DFT results

formula, space group, system, functional, remark, result, expt.
In₄S₃, Pnnm, "temperature: 900, bands: hse06, carriers: holes, doping: 19", strained cells' stresses (r²SCAN), -, "longitudinal modulus, as AMSET was given it 53 GPa", -
CaN₂Si, Pna2₁, -, "r²SCAN, for one domain at 0 K", -, size of the longitudinal piezoelectric coefficient d along c 7.1 pC/N, -
NaGaSn3, Pnma, -, HSE06+D3, -, calculated band gap 0.10 eV, -
Ca₄N₄ScY, R3m, -, DFT (r2SCAN), -, volume 20.2 Å³ per atom, -
BiGeO₄(120) surface, P2/c, -, r²SCAN+rVV10, -, work function 6.12 eV, -
LaMg₂N₂, P3̄m1, -, DFT (r2SCAN), -, bulk modulus 118 GPa, -
SbTeTm, P4/nmm, -, r²SCAN+rVV10, 4f moments left out, net magnetic moment 0.00 μB per atom, -
Li3VO4, Pmn21, gap: G0W0, the Bethe-Salpeter equation (on r²SCAN's bands), -, binding energy of the lowest singlet exciton by the Bethe-Salpeter equation 2.813 eV; height of the first bright exciton above the lowest singlet 297 meV; separation of the lowest singlet from the first that isn't dark 292 meV; height of the lowest singlet exciton above the lowest triplet 384.0 meV, -
GeNb₂, P6̄2m, -, DFT (r2SCAN), -, density 8.36 g/cm³; energy above competing phases 112 meV/atom; cohesive energy 5.98 eV/atom; states at Fermi level 0.98 per eV per atom, -
CsFHfO₂, P4/mmm, -, hybrid DFT (HSE06), -, calculated band gap 4.30 eV, -
K3Na2AlGe2S8, C2, -, Boltzmann equation in r²SCAN, -, "share of the lattice thermal conductivity that is tunnelling between modes at 300 K by the Boltzmann equation in r2SCAN 33.91 %; ratio of the best direction's lattice thermal conductivity to the worst's at 300 K by the Boltzmann equation in r2SCAN 2.72; lattice thermal conductivity in its worst direction at 300 K by the Boltzmann equation in r2SCAN 0.45 W/(m K); mean width of the phonons, as a share of their frequency, at 300 K by the Boltzmann equation in r2SCAN 5.89 %; mean lattice thermal conductivity in r2SCAN at 300 K 0.73 W/(m K)", -
Ta₇W, Im3̄m, spin-orbit: if heavy, "Eliashberg theory (on r²SCAN's linear response, with PBEsol's spin-orbit correction)", -, "superconducting temperature by isotropic Eliashberg theory 6.0 K; superconducting temperature by anisotropic Eliashberg theory in r2SCAN, with any correction for spin-orbit coupling 6.2 K; electron-phonon coupling λ 0.83; logarithmic mean energy of the phonons that couple in r2SCAN, with any correction for spin-orbit coupling 13.0 meV; Sommerfeld coefficient γ in r2SCAN, with any correction for spin-orbit coupling 39.17 mJ/(mol K²); London penetration depth without defects in r2SCAN, with any correction for spin-orbit coupling 34 nm", -
Ba4AgHgGeAs, P4/mmm, -, r²SCAN+rVV10, -, density 6.41 g/cm³; energy above competing phases 54 meV/atom; cohesive energy 3.25 eV/atom; states at Fermi level 0.05 per eV per atom, -
AlRu₄SiTaTi, R3m, -, hybrid DFT (HSE06), -, formation energy -1.07 eV per atom, -
Au₃BrKRb₃, R3̄m, -, DFT (r2SCAN), -, net magnetic moment 0.00 μB per atom, -
As₄BeGeSnZn(114) surface, I4̄, -, DFT (r2SCAN), may be polar, surface energy 0.88 J/m², -
O₁₆Ti₅Tl₁₂, I23, -, DFT (r2SCAN), -, density 6.23 g/cm³; energy above competing phases 169 meV/atom; cohesive energy 4.62 eV/atom, -
CuLiRhSb(103) surface, P4/nmm, -, DFT (PBEsol), -, work function 3.92 eV, -
Be₃CdTe₄(102) surface, I4̄2m, -, DFT (r2SCAN), -, ionization potential 5.55 eV, -
alpha-MnTe, P6₃/mmc, temperature: 300, hybrid DFT (HSE06), without scattering by spins, lattice thermal conductivity in its best direction at 300 K by the Boltzmann equation in HSE06 2.54 W/(m K); mean lattice thermal conductivity with one isotope of each element at 300 K by the Boltzmann equation in HSE06 1.91 W/(m K); lattice thermal conductivity along a at 300 K by the Boltzmann equation in HSE06 1.58 W/(m K); lattice thermal conductivity along b at 300 K by the Boltzmann equation in HSE06 1.58 W/(m K); lattice thermal conductivity along c at 300 K by the Boltzmann equation in HSE06 2.54 W/(m K), "thermal conductivity = 0.013 W/(cm K) (298 K, stoichiometric)"
cubic La₂O₃, -, -, hybrid DFT (HSE06), -, calculated least direct gap 5.09 eV, "La2O3 (C-form, Ia-3): optical gap = 5.6 eV (film, onset of strong absorption, UV absorption edge)"
AlGaNiO₄, Imma, -, r²SCAN+U+rVV10, without scattering by spins, lattice thermal conductivity along a at 300 K by the Boltzmann equation in r2SCAN+U 27.97 W/(m K); lattice thermal conductivity along b at 300 K by the Boltzmann equation in r2SCAN+U 27.91 W/(m K); lattice thermal conductivity along c at 300 K by the Boltzmann equation in r2SCAN+U 27.42 W/(m K); mean lattice thermal conductivity with one isotope of each element at 300 K by the Boltzmann equation in r2SCAN+U 28.27 W/(m K); lattice thermal conductivity in its best direction at 300 K by the Boltzmann equation in r2SCAN+U 27.97 W/(m K), -
IrSbTh, F4̄3m, temperature: 300, Boltzmann equation in PBEsol, -, "mean lattice thermal conductivity at 300 K by the Boltzmann equation in PBEsol 2.03 W/(m K); lattice thermal conductivity in its worst direction at 300 K by the Boltzmann equation in PBEsol 2.03 W/(m K); ratio of the best direction's lattice thermal conductivity to the worst's at 300 K by the Boltzmann equation in PBEsol 1.00; mean width of the phonons, as a share of their frequency, at 300 K by the Boltzmann equation in PBEsol 3.89 %; share of the lattice thermal conductivity that is tunnelling between modes at 300 K by the Boltzmann equation in PBEsol 6.88 %", -
LiNi₂O₄, I4₁/amd, -, r²SCAN+U, -, formation energy -1.20 eV per atom, -
C₂NZr₃, P3̄m1, -, DFT (PBEsol), -, phonon-limited resistivity at 300 K along the best direction 10.24 μΩ cm; ratio of the highest to the lowest resistivity by direction 1.55; phonon-limited resistivity at 77 K by Ziman's formula 0.65 μΩ cm; rise of the phonon-limited resistivity with temperature at 300 K 0.500 % per K; Drude lifetime of the electrons at 300 K 15.8 fs; plasma energy in PBEsol 5.17 eV, -
BaBiLi, Pnma, "temperature: 300, mass of: Li, mass: 23.0", "Boltzmann equation in PET-MAD, on a structure that the potential relaxed and DFT didn't, with Li's mass set to 23", -, "mean lattice thermal conductivity at 300 K by the Boltzmann equation in a learned potential, with one element's mass changed 1.32 W/(m K); lattice thermal conductivity in its best direction at 300 K by the Boltzmann equation in a learned potential, with one element's mass changed 1.60 W/(m K); lattice thermal conductivity in its worst direction at 300 K by the Boltzmann equation in a learned potential, with one element's mass changed 1.09 W/(m K); ratio of the best direction's lattice thermal conductivity to the worst's at 300 K by the Boltzmann equation in a learned potential, with one element's mass changed 1.47; mean lattice thermal conductivity with one isotope of each element at 300 K by the Boltzmann equation in a learned potential, with one element's mass changed 1.32 W/(m K); mean width of the phonons, as a share of their frequency, at 300 K by the Boltzmann equation in a learned potential, with one element's mass changed 2.33 %", -
half-Heusler MgNaP, -, -, DFT (r2SCAN), -, net magnetic moment 0.00 μB per atom, -
H₃Rh, Cmcm, -, r²SCAN+rVV10, -, volume 7.2 Å³ per atom, -
Ca₂Ga₂O₅, Pnma, "wavelength: 248, thickness: 2000, diameter: 80, bias: 5, gap: HSE06, bands: semilocal", AMSET (on r²SCAN's bands), -, mobility of electrons in the photodiode 111.3 cm²/(V s); mobility of holes in the photodiode 13.5 cm²/(V s), -
RhWO4, Cmmm, -, r²SCAN+U, -, volume 10.9 Å³ per atom, -
Be₁₁S₁₂Zn₂, C2, temperature: 300, DFT (r2SCAN), -, lattice thermal conductivity along c at 300 K by the Boltzmann equation in r2SCAN 4.67 W/(m K), -
(C₂H₆)(CH₄)(HCl)₂(PBrF₂), P1, (001) facet, r²SCAN+rVV10, perhaps lowered by a distortion, surface energy 0.09 J/m², -